ordered Sn0.25Ge0.75 [No. 115], under uniaxial strain of +1% in the [110] direction / PBE / average DOS within approximately ±0.2 eV of the Fermi level: 0.051 states/eV per atom
YScO3 [No. 10], under biaxial strain of -0.5% in the (001) plane / PBE / hole effective mass (harmonic mean over directions): 0.910 mₑ / E_strained − E_unstrained: 0.305 meV atom⁻¹ / average in-plane normal stress (+ tensile, − compressive): -0.607 GPa
Ag2NiSn [No. 225], using the Cu2NiSn cell parameters / PBEsol / average DOS within approximately ±0.2 eV of the Fermi level: 0.390 states/eV per atom / average v_F: 8.393 10⁵ m/s / maximum site-projected spin moment: 0.000 Bohr magnetons
YInO3 [No. 155] / LDA / formation energy per atom: -3.00 eV/atom